With HSE06 at r2SCAN's lattice, we obtain for a complex of a C-for-N substitution and a C-for-N substitution in sinoite (disilicon dinitride oxide) (charge 0, C1 symmetry, atom: one of the defect's two C, with 3 Si as neighbours) an ω$_E$ (stiffest axis, all other atoms clamped) of 922 cm^-1. Calculations on Hf on Si's site next to P on Si's site in beta-Si3N4 (space group P63/m) (charge -1, C1 but nearly Cs symmetry, atom: the defect's P, with 3 N and 2 Si as neighbours) with r2SCAN (remark: the structure may be metastable in r2SCAN) yield an ω$_E$ (stiffest axis, all other atoms clamped) of 639 cm^-1, a middle principal Einstein frequency of the atom with the rest of the lattice held fixed of 537 cm^-1 and a lowest principal Einstein frequency of the atom with the rest of the lattice held fixed of 426 cm^-1. With r2SCAN, we obtain for a complex of a substitutional B dopant and a substitutional Au dopant in c-elemental silicon (charge 0, Cs but nearly C3v symmetry, atom: the defect's B, with 3 Si and 1 Au as neighbours) (remark: the ground state's spin is unsure; a nearby empty level may soften the modes too much; another spin is lower in r2SCAN) an ω$_E$ (stiffest axis, all other atoms clamped) of 583 cm^-1, a middle principal Einstein frequency of the atom with the rest of the lattice held fixed of 546 cm^-1 and a lowest principal Einstein frequency of the atom with the rest of the lattice held fixed of 417 cm^-1. Calculations on a complex of a Zr-for-Si substitution and a N-for-O substitution in alpha-quartz silicon dioxide (space group P3$_2$21) (charge +1, C1 symmetry, atom: the defect's N, with 1 O, 1 Si and 1 Zr as neighbours) with r2SCAN (remark: the structure may be metastable in r2SCAN) yield an ω$_E$ (stiffest axis, all other atoms clamped) of 873 cm^-1, a middle principal Einstein frequency of the atom with the rest of the lattice held fixed of 685 cm^-1 and a lowest principal Einstein frequency of the atom with the rest of the lattice held fixed of 402 cm^-1. With r2SCAN, we obtain for interstitial N in monoclinic HfO2 (space group P21/c) (charge +3, C1 symmetry, atom: the defect's N, with 2 O and 2 Hf as neighbours) an ω$_E$ (stiffest axis, all other atoms clamped) of 1018 cm^-1, a middle principal Einstein frequency of the atom with the rest of the lattice held fixed of 961 cm^-1 and a lowest principal Einstein frequency of the atom with the rest of the lattice held fixed of 467 cm^-1. Calculations on a complex of a C-for-N substitution and a C-for-B substitution in hexagonal boron nitride (at the measured lattice, charge +1, C2v symmetry, atom: the defect's C nearest to N, with 2 N and 1 C as neighbours) with r2SCAN yield an ω$_E$ (stiffest axis, all other atoms clamped) of 1174 cm^-1, a middle principal Einstein frequency of the atom with the rest of the lattice held fixed of 1159 cm^-1 and a lowest principal Einstein frequency of the atom with the rest of the lattice held fixed of 633 cm^-1. Calculations on a complex of a N-for-O substitution and a N-for-O substitution in m-zirconium oxide (charge +4, at a 3-fold site of O, C1 symmetry, atom: the other of the defect's two N, with 1 N and 2 Zr as neighbours) with r2SCAN yield an ω$_E$ (stiffest axis, all other atoms clamped) of 1604 cm^-1, a middle principal Einstein frequency of the atom with the rest of the lattice held fixed of 372 cm^-1 and a lowest principal Einstein frequency of the atom with the rest of the lattice held fixed of 308 cm^-1. With r2SCAN, we obtain for N on Ge's site in diamond-cubic Ge (space group Fd-3m) (at the measured lattice, charge -1, C3v symmetry, atom: the defect's N, with 3 Ge as neighbours) (remark: may depend on the cell's size and k-points) an ω$_E$ (stiffest axis, all other atoms clamped) of 539 cm^-1, a middle principal Einstein frequency of the atom with the rest of the lattice held fixed of 538 cm^-1 and a lowest principal Einstein frequency of the atom with the rest of the lattice held fixed of 179 cm^-1.